DFT results

| compound | space group | method | result |
|---|---|---|---|
| Cu₂YZn₅ | No. 71 | DFT (r2SCAN) | width of hyperbolic range 0.00 eV; mean interband ε2 from 800 to 2500 nm 44 |
| C19H18OS | P-1 | r2SCAN+rVV10 | volume 9.2 Å³ per atom |
| Sr2Mg5Al5 | Pmmm | DFT (r2SCAN) | bulk modulus 45 GPa |
| AuBa₂Pt₄Sn₃ | No. 115 | DFT (r2SCAN) | states at the Fermi level 0.49 per eV per atom |